Computed values

## Cd$_2$TiNbO$_6$ [R$\bar{3}$, rhombohedral]
DFT-HSE06 results
atomic volume: 14.8 Å³ per atom

## Mg$_2$Ga [Pnma, orthorhombic]
DFT-r2SCAN results
G-modulus: 22 GPa
Young's modulus: 56 GPa

## ordered GeSe$_{0.75}$S$_{0.25}$ [P$\bar{1}$, triclinic]
r2SCAN+rVV10 results
highest principal lattice thermal conductivity (LTC) at 300 K from an r2SCAN phonon BTE calculation: 7.07 W m-1 K-1

## ZnRh$_2$Se$_4$ [Fd$\bar{3}$m, cubic], temperature: 300
Boltzmann equation in r2SCAN+rVV10 results
average κ$_L$ at 300 K (BTE, r2SCAN): 14.87 W m-1 K-1
worst-direction phonon thermal conductivity k$_{ph}$ at 300 K (Boltzmann transport, r2SCAN): 14.87 W m-1 K-1
max/min LTC anisotropy at 300 K (DFT-r2SCAN + BTE): 1.00
mean relative spectral width of the phonon modes at 300 K from Boltzmann transport theory at the r²SCAN level: 0.60 %
fraction of the phonon thermal conductivity carried by interband tunneling at 300 K (r2SCAN BTE): 2.00 %

## La3Ag [P4/mmm]
DFT-r2SCAN results
K$_0$: 29 GPa

## bunsenite (nickel oxide), start: HSE06
DFT (HSE06) results
HSE06 generalized Kohn–Sham gap underlying the G₀W₀ calculation: 4.45 eV

## CaMn$_3$O$_4$ [Pm$\bar{3}$m, cubic]
r2SCAN+U, at 300 K with vibrations results
finite-temperature volume V at 300 K (r²SCAN+U, vibrations included): 11.84 Å³ per atom

## ordered GeAs$_{1.5}$P$_{0.5}$ [Pmm2, orthorhombic], temperature: 300
derived from AMSET without the carriers' screening of phonons (r2SCAN's bands fitted to HSE06's, with spin-orbit coupling), and from the phonons' Boltzmann equation (r2SCAN+rVV10) results
figure of merit zT at 900 K and optimal hole doping, with κ$_l$ scaled from its 300 K value: 0.97

## pyrochlore Pb2Ta2O7 [Fd-3m]
DFT-HSE06 results
remark: without LO-TO splitting
highest-frequency Γ mode without LO–TO splitting: 857 cm⁻¹

## KNaAl2Te4 [P4/mcc]
r2SCAN+rVV10 results
D$_{calc}$: 4.32 g/cm^3
E$_{compound}$ − E$_{competing}$ phases: 1 meV per atom
cohesive energy (E$_{coh}$): 3.33 eV per atom

## IrBi2 [P21/c]
DFT-r2SCAN results
magnetization M: 0.00 μB per atom

## TiNiPt$_2$ [P4/mmm, tetragonal], wavelength: 633, thickness: 10
DFT-r2SCAN results
minimum plasma energy over polarizations: 2.41 eV
ratio of the second-largest to the largest principal plasma energy: 1
optical reflectivity at a wavelength of 633 nm: 63 %
−Re(ε)/Im(ε) at a wavelength of 633 nm: 0.00
CIE 1976 lightness (L*): 84
CIELAB red–green component: -1